First-principles data

Formula	Space group	Case	Theory	Remark	Isotropic ¹⁷⁷Hf hyperfine coupling a [MHz]	Axial ¹⁷⁷Hf hyperfine coupling b (A∥ = a + 2b) [MHz]
o-HfO2	Pca21, No. 29	N replacing O, charge +2, spin 1/2, on the O site with 3 Hf at a mean 2.10 Å, about C1 symmetry, nucleus: Hf with 6 O at 2.05 to 2.20 Å and 1 N at 2.20 Å, 2.2 Å from the atom with the most spin	r²SCAN on HSE06 geometries	the electron may be partly the host's own; the isotropic part lacks core polarization	-16.1	-0.31